PBEsol run on YScCuIn (F-43m) finished: elastic Debye temperature θ_D = 250.1 K
PBEsol run on Ba2CN2BrI (Cm) finished: elastic Debye temperature θ_D = 145.6 K